Calculated properties

| Compound | Case | Functional | Remark | Work function [eV] |
|---|---|---|---|---|
| ordered GaSbSe0.5STe1.5 | isolated sheet | PBEsol | - | 4.95 |
| NbSSe | sheet, +1% biaxial strain in its plane | PW91 | doubtful | 5.94 |
| TaWSe4 | isolated sheet, uniaxial ε = +1.2% along the shortest lattice translation | PBE | - | 5.30 |
| TiSnS2Se2 | isolated sheet | r²SCAN | - | 6.21 |
| NbWS2Se2 | isolated sheet, uniaxial ε = -0.5% along the shortest lattice translation | PBEsol | doubtful | 5.44 |
| SnSeTe | isolated sheet | PBE | doubtful | 5.04 |
| CoCl2 | sheet, +3.6% biaxial strain in its plane | LDA | - | 5.98 |
| ordered TiSe0.25S1.75 | isolated sheet, uniaxial ε = -1.5% along the shortest lattice translation | PBEsol | - | 5.68 |
| TaSSe | sheet, +2% biaxial strain in its plane | PBEsol | doubtful | 5.80 |
| Cr2Te2P | isolated sheet | WC | not the ground state | 4.85 |
| Mn2SbPSe6 | isolated sheet | HSE06 | doubtful | 5.64 |
| tantalum(IV) selenide | isolated sheet, both in-plane lattice constants changed by +1% | PBE | - | 5.58 |
| TaWTe4 | isolated sheet | PBEsol | - | 4.92 |
| GeSc2SeTe3 | isolated sheet | PBEsol | doubtful | 5.15 |
| GeBiGaTe4 | isolated sheet, with the lattice vectors of GeBiSbTe4 | PBEsol | doubtful | 5.03 |
| ReSTe | isolated sheet | PBEsol | doubtful | 3.85 |
| TiSnSe4 | isolated sheet, both in-plane lattice constants changed by +1.6% | PBEsol | - | 5.88 |
| Ga2SSeTe | sheet, on the lattice of Sb2SSeTe | PBEsol | doubtful | 6.04 |
| ordered NbS0.5Se1.5 | isolated sheet | PBEsol | - | 5.65 |
| Nb2SeTe3 | sheet, -0.8% uniaxial strain along a shortest lattice vector | r²SCAN | - | 5.26 |
| HfVS4 | isolated sheet, uniaxial strain of +1.6% in the sheet plane, transverse to the shortest primitive vector | PBE | - | 5.93 |
| GeSb2Se4 | isolated sheet, both in-plane lattice constants changed by +4.8% | rev-vdW-DF2 | doubtful | 6.08 |
| GaSbTe3 | isolated sheet | HSE06 | doubtful: this k-mesh is coarse for a metal | 5.10 |
| ordered W0.5Mo0.5Te2 | isolated sheet | LDA | - | 4.79 |